Computed values

ordered Cs0.5Rb0.5NaCdO2 (C2, #5) was studied in SevenNet-0 (machine-learned potential) (remark: doubtful: the cell and its end members may not have kept one structure), where its mixing energy relative to RbNaCdO2 and CsNaCdO2 in the C2/c structure equals 2.184 meV/atom.